Relaxed structures from a DFT study of interstitial Co in InAlP2 (P-4m2)

They can include metastable forms and reference structures, such as a clean host or a free molecule. Learned potentials proposed many of the starting structures, and made any amorphous part.

A periodic cell (Al24CoIn24P48, charge +1, atomic moments summing to 1.9 μB), relaxed in r2SCAN with forces of up to 0.17 eV/Å left:
97
Lattice="0 8.0328 11.3876 8.0328 -12.0491 0 8.0328 12.0491 0" pbc="T T T"
In 4.028 -4.021 0.006
In 8.037 -4.025 -0.001
In 12.044 -4.021 0.006
In 4.024 -0.001 0.012
In 8.03 0 0.003
In 12.036 0.001 0.016
In 4.026 4.02 0.004
In 8.034 4.021 0.002
In 12.048 4.022 0.003
P 8.031 -6.048 1.544
P 8.03 -2.016 1.545
P 8.03 2.013 1.548
P 8.031 6.039 1.548
P 8.007 -9.981 1.57
P 4.014 -2.01 1.554
P 12.028 -2.012 1.553
P 4.015 2.009 1.554
P 12.028 2.014 1.553
P 4.011 6.021 1.551
P 12.043 6.024 1.551
P 8.006 9.983 1.568
Co 8.321 12.049 2.594
Al 6.018 -6.027 2.84
Al 10.036 -6.026 2.845
Al 6.027 -2.02 2.843
Al 6.027 2.018 2.845
Al 6.017 6.024 2.843
Al 10.037 6.023 2.849
Al 10.025 -2.016 2.853
Al 2.03 2.047 2.856
Al 10.025 2.014 2.854
Al 14.014 2.059 2.851
Al 5.981 9.993 2.851
Al 10.061 10.004 2.854
P 6.026 -4.024 4.137
P 10.034 -4.024 4.143
P 6.048 -0.002 4.12
P 10.048 -0.002 4.136
P 14.108 0.002 4.111
P 6.028 4.021 4.138
P 10.034 4.02 4.146
P 2.009 -0.001 4.19
P 2.009 4.029 4.16
P 14.046 4.034 4.16
P 6.017 8.016 4.158
P 10.041 8.021 4.157
In 8.028 -8.024 5.697
In 8.029 -4.016 5.691
In 4.107 -0.005 5.717
In 8.047 0.002 5.694
In 12.049 0.001 5.683
In 4.027 4.024 5.692
In 8.03 4.016 5.698
In 12.035 4.027 5.701
In 4.005 8.027 5.698
In 8.03 8.022 5.699
In 12.056 8.024 5.693
In 8.03 12.05 5.788
P 8.03 -6.021 7.248
P 8.032 -2.008 7.24
P 4.021 2.009 7.233
P 8.033 2.005 7.244
P 12.05 2.006 7.229
P 4.022 6.024 7.244
P 4.024 10.043 7.231
P 12.043 10.032 7.242
P 8.03 6.02 7.251
P 12.039 6.029 7.251
P 8.026 10.016 7.266
P 8.026 14.084 7.268
Al 6.023 -2.006 8.532
Al 10.046 -2.005 8.52
Al 6.026 2.013 8.539
Al 10.044 2.014 8.53
Al 2.012 6.019 8.523
Al 6.023 6.022 8.547
Al 10.034 6.024 8.549
Al 14.049 6.02 8.532
Al 10.05 14.049 8.536
Al 6.007 14.057 8.545
Al 6.013 10.037 8.553
Al 10.04 10.041 8.552
P 6.014 -0.003 9.825
P 10.072 -0.001 9.812
P 2.037 4.015 9.818
P 6.029 4.014 9.84
P 10.046 4.013 9.838
P 14.046 4.02 9.834
P 2.039 8.031 9.817
P 6.021 8.03 9.842
P 10.041 8.034 9.841
P 14.032 8.032 9.832
P 6.027 12.051 9.837
P 10.044 12.052 9.838
In 8.041 -4.012 11.289
In 8.055 0.041 11.31
In 8.054 16.019 11.319

A periodic cell (Al24CoIn24P48, charge -1), relaxed in r2SCAN with forces of up to 0.14 eV/Å left:
97
Lattice="0 8.0328 11.3876 8.0328 -12.0491 0 8.0328 12.0491 0" pbc="T T T"
In 4.028 0.014 0.002
In 12.041 0.015 0.002
In 8.032 4.026 0.012
P 8.035 -6.033 1.528
P 4.007 -2.016 1.522
P 8.033 -2.003 1.523
P 12.057 -2.013 1.524
P 8.035 1.997 1.51
P 4.02 6.026 1.528
P 12.046 6.023 1.529
P 8.033 10.056 1.55
P 8.035 -10.04 1.55
P 4.045 2.016 1.552
P 12.023 2.015 1.555
P 8.034 6.042 1.55
Al 6.024 -6.032 2.825
Al 10.042 -6.032 2.827
Al 6.017 -2.019 2.819
Al 10.044 -2.018 2.822
Al 2.028 2.002 2.833
Al 14.04 2.001 2.832
Al 6.017 6.049 2.842
Al 10.048 6.047 2.843
Al 6.015 10.059 2.839
Al 10.049 10.058 2.841
Al 6.061 2.037 2.87
Al 10.001 2.037 2.869
Co 8.015 0.603 3.282
P 6.027 -4.031 4.117
P 10.043 -4.031 4.12
P 2.044 0.006 4.146
P 6.018 -0.029 4.064
P 10.042 -0.025 4.067
P 14.031 0.006 4.143
P 2.011 4.014 4.125
P 14.06 4.014 4.122
P 6.01 4.06 4.136
P 10.058 4.058 4.14
P 6.025 8.054 4.135
P 10.047 8.053 4.136
In 8.035 -8.024 5.676
In 8.034 -4.001 5.668
In 4.094 0.017 5.687
In 11.979 0.016 5.681
In 4.015 4.034 5.684
In 8.033 3.997 5.656
In 12.057 4.033 5.683
In 4.011 8.05 5.681
In 8.036 8.034 5.687
In 12.061 8.05 5.681
In 8.036 12.048 5.662
In 8.033 0.052 5.758
P 8.034 -6.012 7.228
P 8.033 -2.002 7.229
P 4.023 2.025 7.238
P 12.042 2.023 7.236
P 4.011 6.038 7.232
P 8.032 6.018 7.222
P 12.056 6.037 7.232
P 8.034 10.048 7.231
P 12.055 10.05 7.24
P 4.01 10.051 7.238
P 8.034 14.059 7.22
P 8.032 2.055 7.291
Al 6.027 -2.007 8.531
Al 10.037 -2.006 8.532
Al 6.018 2.025 8.549
Al 10.045 2.026 8.547
Al 2.006 6.035 8.531
Al 6.024 6.029 8.52
Al 10.039 6.029 8.518
Al 14.059 6.034 8.531
Al 6.021 10.043 8.525
Al 10.043 10.041 8.527
Al 6.026 14.057 8.517
Al 10.038 14.057 8.52
P 6.021 0.004 9.823
P 10.049 0.006 9.822
P 2 4.017 9.814
P 6.021 4.03 9.829
P 10.048 4.031 9.828
P 14.069 4.016 9.815
P 2.012 8.038 9.835
P 6.012 8.031 9.808
P 10.055 8.029 9.81
P 14.057 8.036 9.834
P 6.033 12.054 9.818
P 10.036 12.053 9.82
In 8.032 8.044 11.345
In 8.034 -4.006 11.381
In 8.035 -0.008 11.37
In 4.008 4.018 11.366
In 8.035 4.022 11.374
In 12.059 4.021 11.367
In 4.028 12.036 11.379
In 12.041 12.034 11.38
In 8.035 16.079 11.382

A periodic cell (Al24CoIn24P48, atomic moments summing to 1 μB), relaxed in r2SCAN with forces of up to 0.11 eV/Å left:
97
Lattice="0 8.0328 11.3876 8.0328 -12.0491 0 8.0328 12.0491 0" pbc="T T T"
In 4.039 -4.023 0.004
In 8.031 -4.031 0.004
In 12.045 -4.009 0.011
In 4.004 -0.003 0.012
In 12.052 -0.002 0.017
In 4.035 4.025 0.001
In 8.032 4.026 0.005
In 12.048 4.015 0.005
P 8.031 -6.061 1.545
P 4.049 -2.016 1.54
P 8.038 -2.012 1.544
P 4.048 2.013 1.535
P 8.037 2.008 1.544
P 8.03 6.053 1.544
P 8.007 -10.001 1.595
P 12.038 -2.005 1.563
P 12.038 2.007 1.556
P 4.016 6.029 1.554
P 12.05 6.019 1.556
P 8.006 9.997 1.593
Co 8.537 12.047 2.45
Al 6.039 -2.015 2.845
Al 2.042 2.006 2.802
Al 6.037 2.016 2.844
Al 10.033 2.008 2.849
Al 10.074 10.046 2.801
Al 6.024 -6.027 2.852
Al 10.039 -6.035 2.85
Al 10.033 -2.01 2.851
Al 14.033 2.015 2.861
Al 6.023 6.028 2.851
Al 10.038 6.037 2.85
Al 6.003 10.034 2.863
P 6.033 -4.018 4.146
P 10.047 -4.021 4.142
P 6.03 0 4.128
P 10.032 -0.001 4.144
P 2.012 4 4.134
P 6.034 4.019 4.142
P 10.043 4.02 4.138
P 10.047 8.051 4.135
P 1.974 0.001 4.172
P 14.08 0.002 4.155
P 14.047 4.02 4.154
P 6.011 8.028 4.156
In 8.04 -4.018 5.694
In 4.032 0.002 5.695
In 8.028 0.003 5.697
In 12.046 0.005 5.694
In 0.006 4.016 5.682
In 4.015 4.019 5.68
In 8.038 4.02 5.695
In 12.042 4.025 5.702
In 4.012 8.021 5.708
In 8.038 8.035 5.682
In 12.046 8.028 5.687
In 8.033 12.05 5.769
P 8.034 -6.027 7.238
P 8.033 -2.01 7.241
P 4.008 2.018 7.24
P 8.034 2.011 7.244
P 12.046 2.012 7.246
P 4.026 6.009 7.246
P 8.04 6.029 7.239
P 4.027 10.042 7.239
P 12.042 10.034 7.241
P 12.046 6.029 7.25
P 8.026 10.016 7.264
P 8.024 14.083 7.264
Al 6.021 -2.005 8.531
Al 10.049 -2.005 8.521
Al 6.02 2.008 8.53
Al 10.04 2.012 8.542
Al 2.014 6.016 8.522
Al 6.032 6.026 8.539
Al 10.039 6.025 8.545
Al 14.057 6.026 8.533
Al 10.039 10.038 8.547
Al 6.015 14.065 8.548
Al 10.039 14.059 8.546
Al 6.021 10.029 8.554
P 6.014 0 9.825
P 10.073 -0.004 9.822
P 2.041 4.021 9.831
P 6.033 4.013 9.826
P 10.042 4.017 9.841
P 14.042 4.024 9.835
P 2.035 8.029 9.797
P 6.016 8.024 9.848
P 10.053 8.032 9.842
P 14.051 8.036 9.834
P 6.033 12.05 9.829
P 10.04 12.049 9.839
In 8.057 -4.018 11.305
In 8.05 -0.013 11.343
In 8.047 16.073 11.346
In 8.036 8.032 11.384

A periodic cell (Al24CoIn24P48, charge +2, atomic moments summing to 2.6 μB), relaxed in r2SCAN:
97
Lattice="0 8.0328 11.3876 8.0328 -12.0491 0 8.0328 12.0491 0" pbc="T T T"
In 4.034 -4.027 0.002
In 8.035 -4.022 0.002
In 12.036 -4.026 0.002
In 4.036 0 0.002
In 8.035 -0.003 0.004
In 12.034 0.001 0.004
In 8.035 4.015 0.006
P 4.035 -2.011 1.54
P 12.032 -2.01 1.541
P 4.037 2.011 1.539
P 12.03 2.012 1.542
P 4.018 6.022 1.548
P 12.049 6.021 1.549
P 8.032 -10.059 1.565
P 8.034 -6.051 1.552
P 8.034 -2.013 1.554
P 8.033 2.006 1.553
P 8.033 6.037 1.558
P 8.03 10.067 1.563
Al 6.018 -6.025 2.84
Al 10.047 -6.024 2.841
Al 2.073 2.071 2.846
Al 13.994 2.069 2.848
Al 6.017 6.02 2.845
Al 10.047 6.019 2.845
Al 5.961 9.985 2.848
Al 10.103 9.983 2.847
Co 8.037 12.052 2.829
Al 6.031 -2.022 2.85
Al 10.033 -2.022 2.851
Al 6.033 2.02 2.851
Al 10.031 2.019 2.852
P 6.027 -4.027 4.139
P 10.042 -4.027 4.14
P 1.991 0.003 4.125
P 6.019 -0.001 4.126
P 10.05 -0.002 4.126
P 14.079 0.004 4.129
P 6.032 4.021 4.143
P 10.038 4.02 4.143
P 2.017 4.031 4.157
P 14.054 4.031 4.155
P 6.024 8.018 4.152
P 10.044 8.017 4.151
In 8.035 -8.016 5.69
In 8.034 -4.015 5.686
In 4.083 0.001 5.743
In 8.034 0 5.687
In 11.984 -0.001 5.743
In 4.037 4.023 5.697
In 8.035 4.01 5.698
In 12.035 4.023 5.695
In 4.008 8.026 5.693
In 8.034 8.015 5.696
In 12.061 8.026 5.692
In 8.031 12.055 5.832
P 8.033 -6.02 7.242
P 8.033 -2.007 7.233
P 4.014 2.016 7.244
P 8.034 1.996 7.24
P 12.054 2.016 7.243
P 4.026 6.025 7.242
P 8.033 6.016 7.245
P 12.041 6.024 7.24
P 4.029 10.032 7.244
P 12.037 10.033 7.242
P 8.034 10.008 7.265
P 8.035 14.101 7.271
Al 6.026 -2.001 8.52
Al 10.039 -2.003 8.52
Al 6.033 2.012 8.539
Al 10.035 2.012 8.537
Al 2.014 6.017 8.518
Al 6.029 6.019 8.543
Al 10.036 6.019 8.543
Al 14.05 6.016 8.518
Al 6.021 10.039 8.56
Al 10.044 10.039 8.561
Al 6.016 14.059 8.553
Al 10.05 14.06 8.555
P 6.01 -0.009 9.826
P 10.061 -0.008 9.824
P 2.025 4.029 9.84
P 6.032 4.011 9.839
P 10.039 4.011 9.839
P 14.046 4.028 9.839
P 2.051 8.031 9.809
P 6.031 8.028 9.837
P 10.039 8.027 9.837
P 14.017 8.031 9.808
P 6.031 12.054 9.838
P 10.039 12.054 9.839
In 8.033 -4.009 11.235
In 8.036 0.058 11.315
In 8.036 16.003 11.333
In 4.027 12.059 11.385
In 12.042 12.058 11.386

A periodic cell (Al24CoIn24P48, charge +1, atomic moments summing to 1.9 μB), relaxed in r2SCAN with forces of up to 0.15 eV/Å left:
97
Lattice="0 8.0328 11.3876 8.0328 -12.0491 0 8.0328 12.0491 0" pbc="T T T"
In 4.027 -4.019 0.006
In 12.044 -4.023 0.005
In 4.024 0 0.011
In 8.033 0 0.005
In 12.04 0.001 0.013
In 4.025 4.018 0.005
In 8.034 4.021 0.002
In 12.048 4.023 0.001
P 8.031 -6.049 1.543
P 8.031 -2.017 1.545
P 8.03 2.013 1.549
P 8.032 6.04 1.549
P 8.016 -9.971 1.57
P 4.013 -2.009 1.554
P 12.034 -2.012 1.55
P 4.014 2.007 1.555
P 12.034 2.014 1.551
P 4.012 6.02 1.551
P 12.045 6.024 1.551
P 8.016 9.978 1.569
Co 8.174 12.061 2.668
Al 6.019 -6.025 2.84
Al 10.037 -6.027 2.844
Al 6.026 -2.019 2.843
Al 10.029 -2.018 2.849
Al 6.026 2.018 2.846
Al 14.022 2.071 2.844
Al 6.018 6.023 2.843
Al 10.039 6.024 2.848
Al 5.99 9.981 2.843
Al 10.029 2.015 2.852
Al 2.024 2.051 2.853
Al 10.055 10.002 2.853
P 6.026 -4.022 4.138
P 10.036 -4.024 4.142
P 6.045 -0.002 4.122
P 10.047 -0.002 4.131
P 14.116 0.002 4.104
P 6.028 4.021 4.141
P 10.037 4.02 4.145
P 2.002 -0.001 4.166
P 2.011 4.03 4.162
P 14.05 4.037 4.163
P 6.019 8.013 4.16
P 10.042 8.021 4.158
In 8.031 -8.022 5.699
In 8.03 -4.016 5.691
In 4.093 -0.005 5.71
In 8.045 0.002 5.693
In 12.043 -0.001 5.681
In 4.026 4.026 5.696
In 8.032 4.016 5.697
In 12.038 4.029 5.701
In 4.006 8.027 5.697
In 8.032 8.019 5.7
In 12.056 8.025 5.694
In 8.044 12.05 5.792
P 8.03 -6.02 7.249
P 8.033 -2.008 7.24
P 4.02 2.008 7.229
P 8.033 2.004 7.242
P 12.053 2.004 7.225
P 4.021 6.026 7.247
P 4.025 10.043 7.232
P 12.044 10.034 7.24
P 8.03 6.018 7.252
P 12.042 6.029 7.253
P 8.028 10.015 7.265
P 8.029 14.084 7.266
Al 6.025 -2.008 8.532
Al 10.044 -2.006 8.524
Al 6.024 2.013 8.536
Al 10.045 2.013 8.528
Al 2.011 6.023 8.528
Al 6.023 6.023 8.549
Al 10.035 6.024 8.549
Al 14.051 6.024 8.535
Al 6.009 14.057 8.543
Al 10.052 14.05 8.537
Al 6.014 10.038 8.553
Al 10.043 10.04 8.552
P 6.012 -0.003 9.821
P 10.073 0 9.811
P 2.036 4.015 9.818
P 6.027 4.013 9.839
P 10.046 4.011 9.836
P 14.046 4.019 9.831
P 2.03 8.032 9.828
P 6.023 8.031 9.843
P 10.042 8.034 9.842
P 14.04 8.034 9.838
P 6.027 12.051 9.836
P 10.043 12.051 9.837
In 8.039 -4.017 11.319
In 8.05 0.043 11.305
In 8.05 16.019 11.317
In 8.037 4.006 11.385

A periodic cell (Al12CoIn12P24, charge -1), relaxed in r2SCAN with forces of up to 0.25 eV/Å left:
49
Lattice="-4.0164 -8.0328 -5.6938 4.0164 -8.0328 5.6938 -8.0328 4.0164 5.6938" pbc="T T T"
Al -6.003 -6.026 -2.866
P -1.987 -12.019 -1.565
P -5.991 -8.03 -1.572
P -1.997 -4.052 -1.559
P -6.013 -4.027 -1.56
P -1.966 -8.032 -1.537
In -8.064 -4.035 -0.084
In -3.984 -12.043 -0.01
In -8.013 -7.971 -0.031
In -3.986 -8.017 -0.006
In 0.002 -8.031 0.038
In -12.002 -4.025 0.004
In -3.999 -4.023 0
P 0.009 -14.057 1.534
P -3.991 -10.037 1.548
P 0.013 -2.021 1.541
P 0.031 -10.059 1.563
P -7.983 -6.062 1.61
P -3.987 -6.015 1.571
P 0.033 -6.008 1.569
P -7.99 -2 1.598
P -3.993 -2.012 1.554
Co -8.479 -4.037 2.405
Al -1.982 -10.05 2.844
Al -6.019 -10.029 2.812
Al -10.019 -5.98 2.82
Al -10.023 -2.051 2.817
Al -6.006 -2.013 2.849
Al -1.982 -2.011 2.834
Al -6.003 -6.022 2.862
Al -1.976 -6.016 2.852
P -6.043 -12.055 4.058
P -6.003 -8.05 4.138
P -1.975 -8.039 4.129
P 2.047 -8.039 4.125
P -1.994 -4.009 4.146
P -6.004 0.01 4.129
P -6.026 -4.016 4.152
In -4.001 -8.109 5.674
In -8.018 -8.033 5.683
In 0.037 -8.045 5.682
In -4.008 -4.017 5.708
In -8.016 -0.007 5.679
P -4.01 -6.066 7.215
P 0.015 -6.03 7.229
P -4.004 -1.972 7.22
Al -5.993 -6.055 8.547
Al -2.009 -6.043 8.5
Al -5.989 -1.988 8.548

A periodic cell (Al24CoIn24P48, atomic moments summing to 1.1 μB), relaxed in r2SCAN with forces of up to 0.19 eV/Å left:
97
Lattice="0 8.0328 11.3876 8.0328 -12.0491 0 8.0328 12.0491 0" pbc="T T T"
In 8.036 -4.031 -0.001
In 12.049 -4.011 0.006
In 4.011 -0.003 0.007
In 8.031 -0.001 -0.001
In 12.048 0 0.012
In 8.034 4.03 -0.001
In 12.052 4.014 0
P 8.03 -6.059 1.535
P 4.034 -2.013 1.54
P 8.034 -2.017 1.545
P 4.028 2.01 1.54
P 8.034 2.015 1.543
P 4.012 6.024 1.546
P 12.046 6.023 1.544
P 8.03 6.053 1.54
P 8.008 -9.979 1.586
P 12.036 -2.006 1.556
P 12.04 2.008 1.553
P 8.008 9.983 1.585
Co 8.399 12.047 2.506
Al 6.021 -6.032 2.839
Al 10.035 -6.04 2.843
Al 6.029 -2.013 2.842
Al 10.032 -2.012 2.848
Al 2.018 2 2.814
Al 6.027 2.013 2.839
Al 10.033 2.011 2.845
Al 14.041 2.024 2.85
Al 6.019 6.032 2.841
Al 10.037 6.039 2.844
Al 6.006 10.027 2.847
Al 10.058 10.05 2.807
P 6.028 -4.022 4.133
P 10.035 -4.026 4.136
P 6.028 0 4.13
P 10.041 0 4.138
P 14.114 0.001 4.128
P 2.012 4.003 4.136
P 6.031 4.02 4.132
P 10.037 4.024 4.135
P 10.044 8.048 4.132
P 1.974 -0.008 4.164
P 14.046 4.023 4.152
P 6.017 8.027 4.151
In 8.036 -8.031 5.679
In 8.031 -4.018 5.689
In 4.032 0 5.695
In 8.034 0.005 5.689
In 12.065 0.004 5.674
In 4.016 4.021 5.677
In 8.033 4.021 5.69
In 12.04 4.028 5.696
In 4.011 8.026 5.693
In 8.039 8.031 5.681
In 12.044 8.03 5.679
In 8.043 12.051 5.775
P 8.033 -6.027 7.239
P 8.031 -2.007 7.237
P 4.016 2.016 7.23
P 8.031 2.01 7.24
P 12.047 2.009 7.229
P 4.024 6.019 7.235
P 8.034 6.027 7.241
P 12.042 6.034 7.244
P 4.026 10.043 7.227
P 12.042 10.032 7.235
P 8.028 10.013 7.265
P 8.027 14.087 7.265
Al 6.019 -2.008 8.527
Al 10.049 -2.005 8.514
Al 6.019 2.013 8.529
Al 10.043 2.012 8.528
Al 2.015 6.022 8.518
Al 6.026 6.025 8.539
Al 10.037 6.027 8.542
Al 14.052 6.028 8.529
Al 6.017 10.034 8.546
Al 10.041 10.037 8.546
Al 6.01 14.064 8.539
Al 10.047 14.06 8.537
P 6.013 -0.001 9.813
P 10.068 -0.002 9.809
P 2.032 4.022 9.82
P 6.034 4.014 9.83
P 10.045 4.014 9.833
P 14.044 4.024 9.825
P 2.031 8.032 9.804
P 6.021 8.029 9.838
P 10.044 8.032 9.841
P 14.052 8.036 9.836
P 6.03 12.053 9.828
P 10.044 12.052 9.833
In 8.054 -4.012 11.325
In 8.048 -0.002 11.319
In 8.044 16.066 11.331
In 4.03 4.015 11.385
In 4.027 12.052 11.385

A periodic cell (Al24CoIn24P48, atomic moments summing to 1.1 μB), relaxed in r2SCAN with forces of up to 0.25 eV/Å left:
97
Lattice="0 8.0328 11.3876 8.0328 -12.0491 0 8.0328 12.0491 0" pbc="T T T"
In 8.037 -12.026 0.003
In 8.033 -8.026 -0.001
In 4.017 -4.025 0.004
In 12.056 -4.027 0.004
In 4.021 4.018 0.003
In 12.047 4.017 0.002
P 4.013 -2.01 1.541
P 8.033 -2.018 1.542
P 12.051 -2.01 1.541
P 4.007 1.997 1.531
P 8.035 2.003 1.539
P 12.061 1.999 1.531
P 8.014 6.036 1.475
P 8.033 -10.025 1.561
P 8.027 -6.029 1.555
P 4.018 6.019 1.554
P 12.032 6.02 1.553
P 8.036 10.072 1.568
Al 6.012 -6.026 2.845
Al 10.041 -6.03 2.844
Al 6.021 -2.019 2.836
Al 10.04 -2.022 2.838
Al 2.014 2.015 2.848
Al 6.007 1.979 2.82
Al 10.058 1.975 2.822
Al 14.051 2.016 2.849
Al 6.032 6.061 2.833
Al 6.013 10.057 2.85
Al 10.025 6.05 2.851
Al 10.051 10.059 2.853
Co 8.048 4.626 3.26
P 6.025 -4.019 4.137
P 10.039 -4.023 4.137
P 2.014 0.012 4.146
P 6.025 -0.017 4.13
P 10.047 -0.021 4.13
P 14.057 0.01 4.143
P 2.037 4.018 4.146
P 6.032 3.976 4.099
P 10.055 3.965 4.113
P 14.042 4.021 4.145
P 6.016 8.053 4.136
P 10.05 8.055 4.142
In 8.032 -4.012 5.691
In 4.024 0.01 5.691
In 8.035 0.007 5.674
In 12.048 0.012 5.691
In 0.007 4.016 5.676
In 4.05 4.04 5.712
In 12.04 4.044 5.722
In 4.011 8.046 5.689
In 8.031 8.028 5.676
In 12.056 8.048 5.691
In 8.034 12.05 5.695
In 8.047 4.064 5.814
P 8.033 -6.028 7.231
P 8.032 -1.998 7.234
P 4.022 2.017 7.243
P 8.032 2 7.247
P 12.047 2.017 7.247
P 4.024 6.045 7.248
P 4.01 10.049 7.237
P 8.028 10.037 7.235
P 12.052 10.05 7.239
P 8.034 14.064 7.237
P 12.044 6.048 7.255
P 8.032 6.077 7.3
Al 6.025 -2.006 8.536
Al 10.037 -2.004 8.536
Al 6.022 2.005 8.545
Al 10.04 2.008 8.546
Al 2.004 6.028 8.528
Al 14.063 6.025 8.535
Al 6.018 10.038 8.528
Al 10.038 10.039 8.525
Al 6.028 14.058 8.537
Al 10.039 14.06 8.535
Al 6.014 6.038 8.563
Al 10.047 6.04 8.566
P 6.025 -0.003 9.837
P 10.042 0 9.837
P 2.018 4.022 9.827
P 6.025 4.015 9.834
P 10.047 4.018 9.835
P 14.063 4.016 9.834
P 2.001 8.033 9.825
P 6.022 8.044 9.842
P 10.051 8.047 9.842
P 14.072 8.031 9.827
P 6.013 12.043 9.819
P 10.056 12.043 9.818
In 8.034 12.031 11.344
In 8.035 4.008 11.385
In 4.007 8.03 11.375
In 8.037 8.022 11.381
In 12.065 8.03 11.377
In 8.047 16.143 11.38

A periodic cell (Al12CoIn12P24, atomic moments summing to 1.1 μB), relaxed in r2SCAN with forces of up to 0.18 eV/Å left:
49
Lattice="-4.0164 -8.0328 -5.6938 4.0164 -8.0328 5.6938 -8.0328 4.0164 5.6938" pbc="T T T"
Al -2.002 -10.065 -2.817
Al -6.011 -6.053 -2.847
P -1.983 -12.092 -1.552
P -1.97 -4.053 -1.555
P -6.078 -8.057 -1.543
P -2.021 -8.062 -1.526
P -6.022 -4.044 -1.55
In -4.039 -8.062 0.022
In -0.004 -8.072 0.019
In -8.017 -4.054 0.017
In -3.999 -4.046 -0.044
In 0.01 -0.038 0.024
In -8.026 -8.077 0.116
P 0.016 -14.096 1.57
P -4.022 -10.098 1.551
P 0.005 -10.083 1.562
P 0.01 -6.061 1.567
P -8.024 -6.035 1.597
P -4.026 -6.029 1.552
P -4.009 -2.108 1.609
P -8.021 -2.043 1.566
P 0.011 -2.035 1.581
Co -4.193 -0.031 2.5
Al -2.011 -10.089 2.833
Al -2.014 -6.046 2.832
Al -6.008 -10.106 2.882
Al 2.013 -6.075 2.865
Al -6.014 -6.048 2.879
Al -10.025 -2.052 2.857
Al -6.024 -2.055 2.852
Al -2.01 -2.036 2.858
P -6.008 -8.077 4.147
P -2.03 -8.067 4.107
P -2.013 -4.056 4.141
P -6.017 -12.111 4.17
P 2.019 -8.084 4.155
P -6.027 -4.05 4.175
P -5.951 -0.042 4.161
In -0.025 -8.064 5.631
In 0.005 -4.044 5.649
In -8.013 -8.077 5.708
In -4.003 -8.075 5.709
In -4.008 -4.059 5.707
In -8.005 -0.028 5.716
P -4.01 -6.067 7.25
P 0.021 -5.989 7.288
P -4.001 -2.082 7.291
Al -6.013 -6.066 8.541
Al -2.001 -6.072 8.527

A periodic cell (Al12CoIn12P24, charge +2, net moment 3 μB), relaxed in HSE06:
49
Lattice="-4.0164 -8.0328 -5.6938 4.0164 -8.0328 5.6938 -8.0328 4.0164 5.6938" pbc="T T T"
Co -4.015 -8.036 -2.861
Al -6.088 -5.965 -2.849
P -6.018 -8.035 -1.567
P -2.008 -8.034 -1.558
P -2.03 -12.077 -1.545
P -6.023 -4.002 -1.539
P -2.019 -3.992 -1.542
In -8.021 -4.001 0.009
In -4.022 -4.016 0.003
In -4.017 -8.031 0.135
P -8.003 -6.012 1.54
P -8.009 -1.997 1.539
P -4.035 -2.008 1.531
P 0.007 -14.063 1.561
P -4.017 -10.075 1.564
P -0.011 -10.076 1.555
P -4.021 -5.992 1.573
P -0.008 -5.99 1.553
P 0 -2.007 1.556
Al -6.024 -10.043 2.848
Al -9.979 -6.084 2.847
Al -2.073 -2.074 2.843
Al -9.97 -1.951 2.845
Al -6.02 -2.015 2.849
Al -2.014 -10.038 2.86
Al -6.023 -6.03 2.87
Al -2.014 -6.029 2.86
P -5.983 -12.053 4.128
P -6.001 -8.047 4.145
P -2.006 -8.034 4.137
P 1.966 -8.036 4.114
P -6.048 -4.017 4.148
P -5.98 0.01 4.126
P -2.022 -4.034 4.154
In -8.025 -7.984 5.625
In -8.009 -0.052 5.618
In -3.997 -8.023 5.693
In -0.014 -8.034 5.689
In -4.031 -4.033 5.692
In -0.019 -4.019 5.689
In -7.975 -4.017 5.764
In -4.059 -0.012 5.756
P -4.014 -6.027 7.236
P -0.014 -6.025 7.219
P -4.006 -2.033 7.239
Al -6.012 -6.026 8.52
Al -2.007 -6.018 8.52
Al -6.017 -2.013 8.524
In -4.018 -4.014 11.24

A periodic cell (Al12CoIn12P24, charge +1, net moment 2 μB), relaxed in HSE06 with forces of up to 0.20 eV/Å left:
49
Lattice="-4.0164 -8.0328 -5.6938 4.0164 -8.0328 5.6938 -8.0328 4.0164 5.6938" pbc="T T T"
Co -3.721 -8.037 -3.125
Al -6.049 -5.982 -2.848
P -2.004 -12.058 -1.562
P -5.97 -8.035 -1.578
P -2.001 -4.009 -1.557
P -1.97 -8.035 -1.514
P -6.02 -4.004 -1.535
In -8.002 -8.037 -0.004
In -8.025 -4.01 0.006
In -4.001 -4.013 -0.008
In -3.989 -8.032 0.07
P -0.013 -13.993 1.543
P -3.998 -10.064 1.548
P 0.007 -10.068 1.531
P -8.009 -6.025 1.532
P -4.002 -6.002 1.55
P 0.009 -5.998 1.53
P -0.017 -2.076 1.54
P -8.018 -2.002 1.537
P -4.015 -2.008 1.528
Al -6.012 -10.044 2.823
Al -1.995 -10.045 2.847
Al -10.003 -6.053 2.829
Al -6.008 -6.024 2.838
Al -1.995 -6.027 2.844
Al -2.036 -2.054 2.842
Al -10.004 -1.981 2.835
Al -6.01 -2.012 2.829
P -5.982 -12.053 4.112
P -5.976 -8.039 4.114
P -1.989 -8.036 4.13
P 1.995 -8.032 4.112
P -5.995 -4.017 4.125
P -1.996 -4.033 4.147
P -5.963 0.001 4.109
In -7.992 -7.998 5.609
In -7.982 -0.038 5.606
In -3.987 -8.029 5.683
In 0.009 -8.033 5.686
In -7.935 -4.017 5.724
In -3.997 -4.025 5.689
In 0.013 -4.021 5.682
P -4.009 -6.027 7.23
P 0.007 -6.025 7.222
P -4.001 -2.013 7.223
Al -6.011 -6.033 8.519
Al -1.996 -6.026 8.51
Al -6.009 -2.001 8.515
In -3.999 -4.017 11.267
